Simulation summary

Within DFT (r2SCAN), Ti on Si's site next to interstitial O in 4H-SiC (space group P63mc) (4H polytype, charge -2, on the Si site with 4 C at 1.88 to 1.89 Å) (remark: such values missed their lab check) is found to have an initial-state Si 2p BE shift vs. pristine bulk (one atom, 3.9 Å from defect center) of -0.59 eV and an initial-state C 1s BE shift vs. pristine bulk (one atom, 4.1 Å from defect center) of -0.91 eV.